## monoclinic ZrO2, H_i-Ta_Zr, charge -1, C1 symmetry
HSE06 at r2SCAN's lattice results
length of the defect's H-Ta bond: 1.801 angstrom